Simulation summary

Calculations on a substitutional gold impurity in cubic diamond (C) (uncharged, 3 unpaired e⁻) with DFT (PBEsol) (remark: from a small supercell, whose images affect the defect strongly) yield an Au–C distance to the 4 nearest C neighbors of 1.89 Å and a spring constant along the Au–C axis for each of the 4 nearest C atoms of 25.1 eV/Å².